First-principles data

PBEsol predicts that a (110) slab of tetragonal Ta$_{2}$WRu in P4/mmm (9.0 Å film) has a work function of 4.8 eV.
PBEsol gives H substituting for C (next to 4 Nb and 2 Ta) in TaNb3C4 in C2/m (25% H) a density of states within about 0.4 eV of the Fermi level of 0.310 states/eV per atom.